Simulation summary

Compound  Space group  Case  Method  Nearest-neighbour Zn–As distance, charge state -1 [Å]  Δr(Zn) from the lattice site, q = -1 [Å]
luzonite Ga3AlAs4  P-43m  Zn on Ga's site, an ordered alloy  DFT-HSE06  2.45  0.00